| compound | case | theory | remark | result |
|---|---|---|---|---|
| polar o-HfO₂ with 6.25% of the cations replaced by Nd and 1.56% of the O sites left vacant as compensation | coherent with the (111) plane of the polar phase at -2% biaxial strain, in its own most stable orientation, one SQS supercell (Hf₃₀Nd₂O₆₃) | r²SCAN+rVV10 | - | effective coordination number of Nd 6.8; mean bond length of Nd 2.352 Å; effective coordination number of Hf 6.6; mean bond length of Hf 2.115 Å; effective coordination number of O 3.3; mean bond length of O 2.119 Å |
| 8-formula-unit BaTiO₃ perovskite supercell with 3 Nd substituted for Ba and 3 Al for Ti | one SQS supercell relaxed to zero stress, P1 symmetry | r²SCAN+rVV10 | not checked against measurements | effective coordination number of Nd 11.1; largest displacement of Nd from its ideal site 0.20 Å; mean bond length of Ti 1.956 Å; shortest bond of Ti 1.896 Å; effective coordination number of Ti 6; largest displacement of Ti from its ideal site 0.07 Å |